| formula | symmetry | system | functional | remark | result |
|---|---|---|---|---|---|
| F-terminated m-HfO<sub>2</sub>(-111) (18.3 F nm⁻²) | - | reaction Hf(TMEDA)* + 4 F* → Hf vacancy + HfF4(TMEDA)(g) (TMEDA = tetramethylethylenediamine) at a top Hf atom (originally bonded to 6 F; already out on the surface, 6.3 Å from its lattice site), 1.31 nm² supercell with the surface rebuilt | ωB97M-V//r2SCAN+rVV10 | not checked against measurements; the surface has many rebuilt forms, and lower ones may exist; the surface is metastable, as it has a lower form | desorption energy of the etch product 3.31 eV |
| interstitial H in a non-crystalline In-Sn-Zn mixed oxide (In:Sn:Zn = 1:1:1 by moles of metal) | - | - | DD-PBE0 | a learned potential made the glass; the activation energy is too high, to judge by measurements on In-Ga-Zn oxides | standard deviation over samples of the long-range migration barrier from the deepest site (charge +1) 0.20 eV |
| bare β-Si3N4(0001) | - | C atom (bonded to 2 H and C, and to Si of the surface) of intact adsorbed GaEt3, coverage 0.67 per nm² | r2SCAN on r2SCAN+rVV10 geometries | the surface is metastable, as it has a lower form; partly dissociated, with a bond stretched by over 18%; at best metastable, as a reacted form is lower | Bader charge of C (ground state) -0.71 e; Bader charge of C (with the core hole, counting its charge) -1.42 e; adsorbate's gain of Bader electrons with the core hole (which overstates the charge transfer) 0.25 |
| (NH<sub>2</sub> + H)/Si(100)-(2×1) (one pair per dimer, all NH<sub>2</sub> on one side of the row) | - | surface Si atom (bonded to 3 Si, and to C of the adsorbate; 1.7 Å below the adsorbate-free surface's top heavy atom; one of 2 alike) beside reacted hexafluorobutadiene (turned into C4H4F6N2 (with H4N2 from the slab, on Si)), at a coverage of 0.85/nm² | r2SCAN+rVV10 | other products may be lower | shortest bond length Si-Si 2.32 Å; longest bond length Si-Si 2.42 Å; bond length Si-C (to the adsorbate) 2.03 Å |
| amorphous mixed oxide of indium, gallium and zinc in the atomic proportions 2:3:1 | - | O atom (bonded to 1 In, 1 Ga and 1 Zn at 1.84 to 2.06 Å), undefected host, quenched structure no. 8 | r2SCAN with semicore states | such values missed their lab check; a learned potential made the glass | quadrupole coupling C_Q of ¹⁷O 5.62 MHz |
| pristine free-standing h-BN monolayer with one Si atom on its surface | - | at the saddle point for passage through the sheet | HSE06-D3(BJ) on r2SCAN+rVV10 geometries | bonds of the sheet break open | calculated gap between the filled and empty levels at Γ (in a periodic sheet of 72 atoms) 2.80 eV |
| clean α-Al<sub>2</sub>O<sub>3</sub>(1-102) | - | C atom (bonded to 3 H and Si; one of 3 alike) of intact adsorbed SiMe3Cl, at a coverage of 0.82/nm² | r2SCAN on r2SCAN+rVV10 geometries | at best metastable, as a reacted form is lower | Bader charge of C (ground state) -0.70 e; Bader charge of C (with the core hole, counting its charge) -1.39 e; adsorbate's gain of Bader electrons with the core hole (which overstates the charge transfer) 0.08; range of the initial-state C 1s shifts over the like atoms (highest less lowest) 0.15 eV |
| hafnium dioxide | P4<sub>2</sub>/nmc | cleavage along the (100) plane, tetragonal polymorph, symmetric Hf+O termination, cut at an interlayer spacing of 1.79 Å | r²SCAN | - | density of broken bonds 21.6 per nm²; longitudinal elastic stiffness along the plane's normal 407 GPa |